Crystal, Space group, Method, Result
α-ThSi2-type americium disilicide, -, r2SCAN, "sizes of spin moments (with spin-orbit coupling, Am) 6.05 μB"
Rb4Np3PuO12, "C2/m, No. 12", r2SCAN+U, "sizes of spin moments (with spin-orbit coupling, Pu) 3.32 μB"
Rb2CmBr6, "P-3m1, No. 164", r2SCAN+rVV10, "sizes of spin moments (with spin-orbit coupling, Cm) 6.34 μB; net spin moment (with spin-orbit coupling) 5.91 μB per formula unit"
KNaNpCl6, "P-31c, No. 163", r2SCAN+rVV10, "sizes of spin moments (with spin-orbit coupling, Np) 2.72 μB; net spin moment (with spin-orbit coupling) 2.87 μB per formula unit"